Simulation summary

r2SCAN+rVV10 gives an N atom (bonded to 2 C and Zr, and to Ga of the surface; N-C 1.47 Å, N-Zr 2.35 Å, N-surface Ga 2.16 Å) of intact adsorbed ZrCp(NMe2)3 on amorphous InGaZnO<sub>4</sub> with 6.9 OH groups/nm² (at a coverage of 0.86/nm²) (remark: one small patch, and a learned potential made the glass; the surface is metastable, as it has a lower form; at best metastable, as a reacted form is lower) a height above the adsorbate-free surface's top heavy atom of -0.1 Å.

RPBE//rev-vdW-DF2 gives the reaction COOH* → CO2* + H* on Cu(111) an activation barrier from the adsorbed reactant of 1.30 eV.